Simulation summary

[HSE06] manganese iron germanide MnFe6Ge in P-6m2, no. 187, uniaxial strain ε = +1.2% along [11-20] (remark: doubtful: the cells may differ in a second way, such as a distortion that only some of them made, so their differences needn't come from the stated change): N(E) within ~0.2 eV of EF = 0.309 states/eV per atom
[PBEsol] barium gallium germanide Ba3Ga4Ge2 in C2/m, no. 12, (001)-plane biaxial strain: -1.5%: N(E) within ~0.2 eV of EF = 0.464 states/eV per atom, energy relative to the unstrained structure = 4.294 meV/atom, average of the two in-plane principal stresses (tension taken as positive) = -1.667 GPa